{"formula": "AlI adsorbed on Mo(110)", "xc": "detailed balance with unit sticking on r2SCAN+rVV10//rev-vdW-DF2", "remark": "the same calculation in rev-vdW-DF2 missed its lab check on binding energies", "log10 of the thermal desorption rate constant k_des in s⁻¹ at 200 °C": -22.2, "log10 of the thermal desorption rate constant k_des in s⁻¹ at 300 °C": -15.6, "log10 of the thermal desorption rate constant k_des in s⁻¹ at 400 °C": -10.9}